PET-OMat-S (machine-learned potential) gives a neutral vacant Se site (VSe) in a sheet of Ta5Se2 (28-atom simulation cell, Se-rich chemical potentials) a formation energy E_f of 2.6 eV.

HSE gives a neutral vacant Mn site (VMn) in orthorhombic MnAl2 in Fddd (24-atom simulation cell, Al-rich chemical potentials) (remark: doubtful: it includes the strain energy of another functional's geometry) a formation energy E_f of 0.9 eV.

PET-MAD-S 1.6 (machine-learned potential) predicts that a neutral native Zn interstitial (Zn(i)) in triclinic ordered Hg0.5Zn0.5Te in P1 (24-atom cell, μi = μi(pure element)) has a formation energy E_f of 0.7 eV.

PET-OMAD-S (machine-learned potential) gives a neutral As-on-Al antisite (site 2 of 5) in Al5NAs4 in Cm (50-atom cell, from the pure elements) a formation energy E_f of 1.8 eV.

r²SCAN predicts that a neutral vacant Co site (VCo) in tetragonal RuCo2Ni in P4/mmm (32-atom cell, μi = μi(pure element)) has a formation energy E_f of 1.9 eV.

LDA predicts that a neutral vacant Sn site (VSn) (site 2 of 6) in monoclinic ordered Sn0.6Ge0.4 in Cm (30-atom simulation cell, Ge-rich chemical potentials) (remark: doubtful: it includes the strain energy of another functional's geometry) has a formation energy E_f of 2.1 eV.

LDA predicts that a neutral Zr interstitial in ZrSnS3Se in Pmn21 (24-atom cell, from the pure elements) (remark: doubtful: it includes the strain energy of another functional's geometry) has a formation energy E_f of -4.4 eV.

GGA-PBEsol predicts that a neutral Fe vacancy (next to 6 Co and 6 Ni) in Fe2Co2PtNi3 in Pmm2 (32-atom cell, from the pure elements) has a formation energy E_f of 2.4 eV.

HSE predicts that a neutral native Sc interstitial (Sc(i)) in tetragonal CaSc2In9 in P4/mmm (24-atom cell, μi = μi(pure element)) (remark: doubtful: it includes the strain energy of another functional's geometry) has a formation energy E_f of 1.9 eV.

PET-MAD-S 1.6 (machine-learned potential) predicts that a neutral vacant Pb site (VPb) (site 2 of 3) in monoclinic Pb3CdSnS5 in Cm (30-atom cell, μi = μi(pure element)) has a formation energy E_f of 1.3 eV.

r²SCAN gives a neutral vacant W site (VW) in tetragonal ditungsten boride in I4/mcm (24-atom simulation cell, W-rich chemical potentials) a formation energy E_f of 2.6 eV.

LDA predicts that a neutral Te vacancy (site 4 of 6) in HfZrPtTe6 in P3m1 (36-atom cell, from the pure elements) (remark: doubtful: it includes the strain energy of another functional's geometry) has a formation energy E_f of 1.9 eV.

GGA-PBEsol gives neutral Sn on the Au site (SnAu) (site 3 of 4) in tetragonal Au9Ag2Sn in P4/mmm (24-atom cell, μi = μi(pure element)) (remark: doubtful) a formation energy E_f of -0.3 eV.

HSE predicts that the neutral B interstitial (B(i)) in orthorhombic HfRhAs in Pnma (24-atom cell, μi = μi(pure element)) (remark: doubtful: it includes the strain energy of another functional's geometry) has a formation energy E_f of 2.9 eV.

r²SCAN predicts that a neutral vacant Ge site (VGe) in tetragonal YTiGe in I4/mmm (30-atom cell, μi = μi(pure element)) has a formation energy E_f of 3.7 eV.

PET-OMat-S (machine-learned potential) gives neutral Ni on the Al site (NiAl) (next to 3 Ni) in rhombohedral NiAgAl3 in R3m (35-atom cell, μi = μi(pure element)) a formation energy E_f of -0.2 eV.

GGA-PBEsol predicts that a neutral vacant Ni site (VNi) in hexagonal cesium nickel bromide in P6_3/mmc (30-atom cell, μi = μi(pure element)) has a formation energy E_f of 1.2 eV.

PET-OMat-S (machine-learned potential) predicts that a neutral Li interstitial in Rb2RhF6 in P-3m1 (27-atom cell, from the pure elements) has a formation energy E_f of -3.9 eV.

r²SCAN gives a neutral H interstitial in Na2RhF6 in P-31m (27-atom cell, from the pure elements) (remark: doubtful) a formation energy E_f of -1.1 eV.

r²SCAN gives a neutral Zn-on-Au antisite (15-fold site) in CaAu6Zn6 in P6/mmm (39-atom cell, from the pure elements) a formation energy E_f of 0.1 eV.

r²SCAN predicts that the neutral N interstitial (N(i)) in rhombohedral Hf2Te3 in R-3 (30-atom simulation cell, Te-rich chemical potentials) (remark: doubtful) has a formation energy E_f of -0.6 eV.

GGA-PBEsol gives a neutral vacant Sc site (VSc) in tetragonal Sc2ZrIr9 in P4/mmm (24-atom cell, μi = μi(pure element)) a formation energy E_f of 5.0 eV.

r²SCAN predicts that a neutral vacant Au site (VAu) in cubic Mg3AuN in Pm-3m (40-atom cell, μi = μi(pure element)) (remark: doubtful) has a formation energy E_f of 1.9 eV.

SOGGA predicts that a neutral Ta-on-Sc antisite in ScTaFe4 in F-43m (24-atom cell, from the pure elements) (remark: doubtful: it includes the strain energy of another functional's geometry) has a formation energy E_f of 0.2 eV.

r2SCAN+rVV10 gives neutral Ac on the Sc site (AcSc) in orthorhombic AcScO3 in Imma (30-atom cell, μi = μi(pure element)) a formation energy E_f of 4.7 eV.

GGA-PBEsol gives a neutral vacant Zn site (VZn) (site 3 of 3) in tetragonal ScZr4Zn5 in P4/mmm (40-atom cell, μi = μi(pure element)) a formation energy E_f of 1.8 eV.

r2SCAN+SOC gives a neutral vacant Zn site (VZn) (13-fold site) in tetragonal BaLa2Zn3 in P4/mmm (24-atom cell, μi = μi(pure element)) (remark: doubtful: it includes the strain energy of another functional's geometry) a formation energy E_f of 0.8 eV.

LDA predicts that a neutral Ir-on-Sc antisite in Sc2IrInO8 in Cmmm (24-atom cell, from the pure elements) (remark: doubtful: it includes the strain energy of another functional's geometry) has a formation energy E_f of 6.2 eV.

TPSS gives a neutral vacant Ni site (VNi) in tetragonal NiAl5 in I4/mcm (48-atom simulation cell, Ni-rich chemical potentials) (remark: doubtful: it includes the strain energy of another functional's geometry) a formation energy E_f of 2.8 eV.

GGA-PBEsol predicts that a neutral vacant O site (VO) (site 3 of 3) in monoclinic SrPdPO5 in C2/c (32-atom cell, μi = μi(pure element)) has a formation energy E_f of 3.5 eV.

r²SCAN predicts that neutral Rh on the Mn site (RhMn) in tetragonal MgMn2Rh3 in P4/mmm (24-atom cell, μi = μi(pure element)) has a formation energy E_f of 1.4 eV.

HSE predicts that a neutral vacant Ga site (VGa) in tetragonal ordered Zr2Ga0.5Al0.5 in P4/mcc (24-atom cell, μi = μi(pure element)) (remark: doubtful: it includes the strain energy of another functional's geometry) has a formation energy E_f of 2.7 eV.